Computed values

At the derived from G0W0@HSE06 level, ordered Mg0.75Hg0.25S in P-43m shows a widening of HSE06's gap by G0W0 of 0.85 eV.
At the DFT-r2SCAN level, orthorhombic ZnSiN2 in Pna21 shows an energy of formation of -0.96 eV/atom.
At the DFT-r2SCAN level, magnesium hydroxyfluoride (Mg(OH)F) in Pnma shows a shear modulus of 50 GPa and a Young's modulus of 122 GPa.
At the DFT-r2SCAN level, Co2Ga3Mn in P4/mmm shows a theoretical band gap of 0.00 eV.
According to evGW0 from r2SCAN, ReAlGe in I4mm has a least direct gap by evGW0 of 0.82 eV.
At the DFT-r2SCAN level, the (111) surface of tetragonal Ge3Nb5 shows a surface energy of 2.10 J/m2.
At the DFT-r2SCAN level, AsTeTi in Immm shows an energy of formation of -0.76 eV/atom.
According to DFT-r2SCAN, AlO2Tl in Fd-3m has a bulk modulus of 107 GPa.